| formula | space group | method | remark | net moment [μB/atom] |
|---|---|---|---|---|
| GePbS2 | #26 | HSE06+D3 | - | 0.00 |
| Ba7TiW8O32 | P1 | B3LYP | the magnetic order is undecided | 0.04 |
| O8Sc2V3 | #12 | r2SCAN meta-GGA | - | 0.00 |
| Ba2PdAl | R3m | r²SCAN+rVV10 | the magnetic order is undecided | 0.19 |
| Ba4CeO6 | #167 | r²SCAN+rVV10 | - | 0.00 |
| Ca7N9V3 | #11 | r2SCAN meta-GGA | - | 0.00 |
| AgN40Si29 | #1 | HSEsol | the magnetic order is undecided | 0.01 |
| AlIn2Sb3 | #119 | r²SCAN+rVV10 | - | 0.00 |
| BiMg15Si8O32 | R-3m | r²SCAN0 | the magnetic order is undecided | 0.02 |
| Al5FeHf | #123 | r2SCAN meta-GGA | - | 0.00 |
| BSc2 | #166 | r2SCAN meta-GGA | - | 0.32 |
| Li4Ni3MnFe2W2O16 | Cm | r²SCAN+U | - | 0.04 |
| Th4Pd15Tl | P4/m | r2SCAN meta-GGA | - | 0.00 |
| YMnB | Cmcm | r2SCAN meta-GGA | - | 0.00 |
| CuMgNaTe2 | #156 | r²SCAN+rVV10 | - | 0.00 |
| KBa2Nb3O9 | P-3m1 | r2SCAN meta-GGA | - | 0.00 |
| B2Ir5Sc2Si | #127 | r2SCAN meta-GGA | - | 0.00 |
| CRh3Th | #221 | r²SCAN+rVV10 | - | 0.00 |
| HgSiN2 | Pna21 | HSE06 hybrid DFT | - | 0.00 |
| As4ReTa4 | #87 | r2SCAN meta-GGA | - | 0.00 |
| AgBiCa | #186 | r²SCAN+rVV10 | - | 0.00 |
| Ba16Sn7GeS32 | P1 | r²SCAN+rVV10 | - | 0.00 |
| Ba4O9Ta2 | #150 | HSE06 hybrid DFT | - | 0.00 |
| BBr3Y3 | #214 | r2SCAN meta-GGA | - | 0.00 |